Simulation summary

formula	symmetry	theory	remark	energy of mixing from NaAlSnSe4 and NaAlSnTe4 in the I-4 structure [meV/atom]
NaAlSnTe3Se	P1	HSE06 hybrid DFT	doubtful: it includes the strain energy of another functional's geometry	2.429